Simulation summary

Task: estimate the r2SCAN meta-GGA result for the (10-1) face of yttrium pentaphosphide [P21/m].
Answer: Ead (intact H2, r2SCAN) -0.22 eV

Q: What does band alignment (HSE06, as a correction to r2SCAN) give for the (100) face of Ca3V2O7 [Cmc21]?
A: The E_CBM − E_CBM(InP) at the HSE06 level is 2.44 eV, the HSE06 valence band offset (hole barrier) from InP is -1.60 eV and the limiting energy barrier from InP at the lowest-energy facet with the HSE06 hybrid functional is -1.60 eV.

Task: estimate the derived from HSE06, and from the study of self-trapping (r2SCAN, with the carrier's self-interaction removed), with any spin-orbit correction result for zinc orthostannate [P4122].
Answer: theoretical Eg (incl. any SOC shift) − STH level depth 2.17 eV

Task: estimate the r2SCAN meta-GGA result for the (111) face of YNiGe2 [Cmcm] (spin-restricted).
Answer: WF 4.20 eV